collision-limit rate theory on r²SCAN-D4//ωB97X-D3(BJ) gives the gas-phase protolysis NiH(tmeda)Cl + H2 → NiH2(tmeda) + HCl (tmeda: tetramethylethylenediamine) (remark: the same calculation in ωB97M-V missed its lab check on rates; no saddle was found, and the real rate may be far lower; a ground state's spin is unsure; needs a change of spin, so may be far slower) a decadic logarithm of an upper limit on the high-pressure rate constant k∞ (cm³ molecule⁻¹ s⁻¹) on the triplet potential energy surface at 100 °C of -25.4, a decadic logarithm of an upper limit on the high-pressure rate constant k∞ (cm³ molecule⁻¹ s⁻¹) on the triplet potential energy surface at 200 °C of -22.0, a decadic logarithm of an upper limit on the high-pressure rate constant k∞ (cm³ molecule⁻¹ s⁻¹) on the triplet potential energy surface at 300 °C of -19.7 and a decadic logarithm of an upper limit on the high-pressure rate constant k∞ (cm³ molecule⁻¹ s⁻¹) on the triplet potential energy surface at 400 °C of -18.1.
collision-limit rate theory on CCSD(T)//ωB97X-D3(BJ) gives the gas-phase ligand-exchange reaction HfH3F + BH3 → HfH4 + BH2F (remark: not checked against measurements; no saddle was found, and the real rate may be far lower; the pair may be trapped as a complex) a log10 of the upper-bound bimolecular rate constant in cm³/(molecule·s) at 100 °C (high-pressure limit) of -24.7, a log10 of the upper-bound bimolecular rate constant in cm³/(molecule·s) at 200 °C (high-pressure limit) of -21.4, a log10 of the upper-bound bimolecular rate constant in cm³/(molecule·s) at 300 °C (high-pressure limit) of -19.3 and a log10 of the upper-bound bimolecular rate constant in cm³/(molecule·s) at 400 °C (high-pressure limit) of -17.8.
collision-limit rate theory on ωB97M-V//ωB97X-D3(BJ) gives the gas-phase conversion of Al(NH2)2F to Al(NH2)3 via protonolysis by NH3 with release of HF (remark: this method missed its lab check on rates; no saddle was found, and the real rate may be far lower) a log10 of the upper-bound bimolecular rate constant in cm³/(molecule·s) at 100 °C (high-pressure limit) of -23.9, a log10 of the upper-bound bimolecular rate constant in cm³/(molecule·s) at 200 °C (high-pressure limit) of -20.8, a log10 of the upper-bound bimolecular rate constant in cm³/(molecule·s) at 300 °C (high-pressure limit) of -18.8 and a log10 of the upper-bound bimolecular rate constant in cm³/(molecule·s) at 400 °C (high-pressure limit) of -17.3.
collision-limit rate theory on PBE0-D3(BJ)//ωB97X-D3(BJ) gives the gas-phase ligand exchange Ga(CH3)3 + Al(N(CH3)2)3 → Ga(N(CH3)2)(CH3)2 + Al(N(CH3)2)2(CH3) (remark: not checked against measurements; no saddle was found, and the real rate may be far lower; the pair may be trapped as a complex) a log10 of the upper-bound bimolecular rate constant in cm³/(molecule·s) at 100 °C (high-pressure limit) of -10.6, a log10 of the upper-bound bimolecular rate constant in cm³/(molecule·s) at 200 °C (high-pressure limit) of -10.2, a log10 of the upper-bound bimolecular rate constant in cm³/(molecule·s) at 300 °C (high-pressure limit) of -9.9 and a log10 of the upper-bound bimolecular rate constant in cm³/(molecule·s) at 400 °C (high-pressure limit) of -9.8.
collision-limit rate theory on PBE0-D3(BJ)//ωB97X-D3(BJ) gives the gas-phase ligand exchange Sc(C2H5)Cl2 + Zn(C2H5)2 → Sc(C2H5)2Cl + Zn(C2H5)Cl (remark: not checked against measurements; no saddle was found, and the real rate may be far lower) a log10 of the upper-bound bimolecular rate constant in cm³/(molecule·s) at 100 °C (high-pressure limit) of -18.4, a log10 of the upper-bound bimolecular rate constant in cm³/(molecule·s) at 200 °C (high-pressure limit) of -16.5, a log10 of the upper-bound bimolecular rate constant in cm³/(molecule·s) at 300 °C (high-pressure limit) of -15.3 and a log10 of the upper-bound bimolecular rate constant in cm³/(molecule·s) at 400 °C (high-pressure limit) of -14.5.
collision-limit rate theory on r²SCAN-D4//ωB97X-D3(BJ) gives the gas-phase ligand exchange HfH3Cl + AlH3 → HfH4 + AlH2Cl (remark: not checked against measurements; no saddle was found, and the real rate may be far lower; the pair may be trapped as a complex) a log10 of the upper-bound bimolecular rate constant in cm³/(molecule·s) at 100 °C (high-pressure limit) of -18.4, a log10 of the upper-bound bimolecular rate constant in cm³/(molecule·s) at 200 °C (high-pressure limit) of -16.5, a log10 of the upper-bound bimolecular rate constant in cm³/(molecule·s) at 300 °C (high-pressure limit) of -15.2 and a log10 of the upper-bound bimolecular rate constant in cm³/(molecule·s) at 400 °C (high-pressure limit) of -14.3.
collision-limit rate theory on PBE0-D3(BJ)//ωB97X-D3(BJ) predicts that the gas-phase protolysis Rh(NH2)Cl2 + NH3 → Rh(NH2)2Cl + HCl (remark: the same calculation in ωB97M-V missed its lab check on rates; no saddle was found, and the real rate may be far lower; needs a change of spin, so may be far slower; the pair may be trapped as a complex; a second search found a slower path, over a saddle) has a log10 k (upper bound, k in cm³ molecule⁻¹ s⁻¹, singlet path, high-pressure limit, 100 °C) of -15.4, a log10 k (upper bound, k in cm³ molecule⁻¹ s⁻¹, singlet path, high-pressure limit, 200 °C) of -14.2, a log10 k (upper bound, k in cm³ molecule⁻¹ s⁻¹, singlet path, high-pressure limit, 300 °C) of -13.5 and a log10 k (upper bound, k in cm³ molecule⁻¹ s⁻¹, singlet path, high-pressure limit, 400 °C) of -12.9.
collision theory for hard spheres 5 Å across gives the gas-phase ligand-exchange reaction GaF3 + Ga(CH3)3 → Ga(CH3)F2 + Ga(CH3)2F (remark: not checked against measurements; no saddle was found, and the real rate may be far lower; the pair may be trapped as a complex) a log10 of the upper-bound bimolecular rate constant in cm³/(molecule·s) at 100 °C (high-pressure limit) of -9.5, a log10 of the upper-bound bimolecular rate constant in cm³/(molecule·s) at 200 °C (high-pressure limit) of -9.5, a log10 of the upper-bound bimolecular rate constant in cm³/(molecule·s) at 300 °C (high-pressure limit) of -9.5 and a log10 of the upper-bound bimolecular rate constant in cm³/(molecule·s) at 400 °C (high-pressure limit) of -9.4.